DFT results

| crystal | space group | system | functional | result |
|---|---|---|---|---|
| Pd6CuAu2Zn3 | Cmmm, no. 65 | at 5 GPa | r²SCAN | longest distance from Pd to its first shell of neighbours 3.123 Å; change in volume -2.802 % |
| PdSe2Br6 | P-1, no. 2 | at 4 GPa | r2SCAN+D3(BJ) | longest distance from Pd to its first shell of neighbours 2.450 Å; change in volume -16.76 % |
| V5Pd | Cmmm | at 1.5 GPa | r²SCAN | longest distance from Pd to its first shell of neighbours 2.992 Å; change in volume -0.733 % |
| PdGeS4 | P2/m, no. 10 | at 2 GPa | r2SCAN+rVV10 | longest distance from Pd to its first shell of neighbours 2.377 Å; change in volume -5.058 % |
| Pd4Au | Immm, no. 71 | +1% biaxial strain in the (010) plane | r²SCAN | longest distance from Pd to its first shell of neighbours 2.916 Å; strain normal to the (010) plane -1.712 % |
| Pd3Cu5 | Cmmm, no. 65 | - | r²SCAN | longest distance from Pd to its first shell of neighbours 2.765 Å |
| W2AuPd3 | Pmm2, no. 25 | +2.4% uniaxial strain along [001] | r²SCAN | longest distance from Pd to its first shell of neighbours 2.960 Å; mean transverse strain -0.668 % |
| Pd2B | Pnnm, no. 58 | -1.2% biaxial strain in the (100) plane | r²SCAN | longest distance from Pd to its first shell of neighbours 2.135 Å; strain normal to the (100) plane 1.752 % |
| palladium diselenide | P2_1/c, no. 14 | +2% biaxial strain in the (001) plane | rVV10 | longest distance from Pd to its first shell of neighbours 2.541 Å; strain normal to the (001) plane -2.042 % |
| Ti5Pd | Cmmm, no. 65 | +1% uniaxial strain along [100] | r²SCAN | longest distance from Pd to its first shell of neighbours 2.746 Å; mean transverse strain -0.393 % |
| PdSbAs | Pmn21 | -0.8% biaxial strain in the (001) plane | r²SCAN | longest distance from Pd to its first shell of neighbours 2.656 Å; strain normal to the (001) plane 0.513 % |
| MgPd5 | Cmmm, no. 65 | +2.4% biaxial strain in the (001) plane | r²SCAN | longest distance from Pd to its first shell of neighbours 2.838 Å; strain normal to the (001) plane -3.533 % |